Computed values

body-centered cubic sulfur hexafluoride by HISS => calculated VBM–CBM gap 10.76 eV
ZrSi2C3 [P3m1] by r²SCAN => calculated VBM–CBM gap 1.05 eV
MgZrRhZn [F-43m] by HSE => calculated VBM–CBM gap 0.00 eV
InGa3P3Sb [P3m1], at 1 GPa by PBE0 => calculated VBM–CBM gap 0.97 eV
Au2AgZn [Pm] by BEEF-vdW => calculated VBM–CBM gap 0.00 eV
HfZrTiS6 [P3m1] by vdW-DF-cx => calculated VBM–CBM gap 0.34 eV
Mg3MnO4 [Pm-3m] by LDA => calculated VBM–CBM gap 1.16 eV
TiSn3S8 [R-3m] by GGA-PBEsol => calculated VBM–CBM gap 0.44 eV
Cs3TaS2Se2 [Fmm2], +1% biaxial strain in the (001) plane by GGA-PBEsol => calculated VBM–CBM gap 2.50 eV
Ta2W2Co [I4/mmm] by HSE (remark: not the ground state) => calculated VBM–CBM gap 0.00 eV
BaIrNiCu [R3m] by HSE => calculated VBM–CBM gap 0.00 eV
GaAlPSb [I212121] by r2SCAN+SOC => calculated VBM–CBM gap 0.67 eV
BSF [R3m] by ωB97X => calculated VBM–CBM gap 9.98 eV
GeSiN2O [Cc], on the lattice of TiSiN2O by r²SCAN => calculated VBM–CBM gap 3.49 eV
PdNiO2 [R-3m], +1% biaxial strain in the (0001) plane, other dimensions held by GGA-PBEsol => calculated VBM–CBM gap 0.00 eV
CaWO4 [I41/a] by WC => calculated VBM–CBM gap 4.27 eV